DFT results

compound & case & method & remark & quadrupole coupling C_Q of ¹⁷O [MHz] & field-gradient asymmetry η \\
\hline
amorphous In-Ga-Zn oxide (In:Ga:Zn = 1:4:1) & O atom (bonded to 2 In and 1 Ga at 1.87 to 2.15 Å), defect-free, quenched sample 6 & r2SCAN meta-GGA & such values missed their lab check; a learned potential made the glass & 5.88 & 0.08 \\